Simulation summary

According to PBE, a 2D form of 6R-TaS2 (R3m) (4 ML) has a D(E) averaged from about 0.2 eV below to about 0.2 eV above EF of 0.546 states/eV per atom.

At the PBEsol level, a (111) slab of antifluorite Rb2Se (Fm-3m) (18.4 Å slab) shows an ionization potential (IP) of 3.10 eV.

At the r²SCAN level, a (11-20) slab of PbSnSeTe (R3m) (6.6 Å slab) shows an electron affinity (EA) of 3.93 eV.

According to PBE0, a Co_Pt center in K2PtC2 (P-3m1) (site fraction 1/6) (remark: doubtful: the moment doesn't fit the electron count, so bands are partly filled on this k-mesh) has a computed widest band gap in the vicinity of the Fermi level of 1.387 eV, a computed E_LUMO − E_HOMO of 0.000 eV, a total magnetization of the cell of 2.5 Bohr magnetons and a largest atomic spin magnetic moment of 1.930 Bohr magnetons.

According to PET-OMAD-S (machine-learned potential), a (110) slab of ordered PbS0.4Se0.6 (C2/m) (12.3 Å slab) has a surface energy σ of 0.42 J m-2.

According to PBE, a (100) slab of ordered SnS0.5Se0.5 (Pmn2_1) (8.2 Å slab) has an ionization potential (IP) of 5.05 eV.

According to RPBE, a P_Se center in CdCr2Se4 (I4_1/amd) (site fraction 1/16) has a total magnetization of the cell of 23 Bohr magnetons and a largest atomic spin magnetic moment of 3.172 Bohr magnetons.

At the LDA level, a neutral Va_Ta center in Na3TaS4 (P-43m) (32-atom cell, chemical potentials of the pure elements) (remark: doubtful: it includes the strain energy of another functional's geometry) shows an energy of formation of 9.55 eV.

According to PBEsol, AlCu (P21/m) has a cell length a of 6.211 Å, a b-axis lattice constant of 2.708 Å, a lattice parameter c of 6.773 Å, a ρ of 5.538 g/cm3, an average nearest-neighbor distance ⟨dNN⟩ of 2.510 Å and a lattice angle β of the conventional cell of 107.6 deg. In the lab, AlCu (η, C2/m) shows a density of 5.31 g/cm³.

At the PBE+D3(BJ) level, PtSTe (P3m1) shows a D(E) averaged from about 0.4 eV below to about 0.4 eV above EF of 0.274 states/eV per atom.

According to PBE, rhombohedral In2O3 has a computed Eg of 1.24 eV. In the lab, In2O3 (R-3c) shows a band gap of 3.0 eV (corundum type, approximate).

At the PBE level, a Ga_P center in Pt5InP (P4/mmm) (site fraction 1/4) shows a cell length a of 4.002 Å, a lattice parameter c of 7.113 Å, a mean distance between the dopant and its 8 nearest neighbours of 2.532 Å and a volumetric strain based on volume per atom of 0.919 %.